First-principles data

bare W(110) versus amorphous Si3N4 with 4.3 NH2 and 4.3 NH per nm², initial uptake of MoCl5 after the inhibitor diethyl disulfide (100 Pa; a layer with a one-molecule gap in each cell wherever it stays), precursor partial pressure 10 Pa by transition-state theory on rev-vdW-DF2//r2SCAN+rVV10 (no better than guessing on published processes) (remark: this method missed its lab check on sticking probabilities; first steps on ideal surfaces, not a film's selectivity; one patch of a glass that a learned potential made; the limits are for a further step that takes 1 s or no time; the slab has a lower form; this approach missed its lab check on selectivity; uptake on Si3N4 may be too high; uptake on W(110) is rough) -> lower limit of log10 of the uptake rate on W(110) over that on Si3N4 (550 °C) 0.4, upper limit of log10 of the uptake rate on W(110) over that on Si3N4 (550 °C) 1.4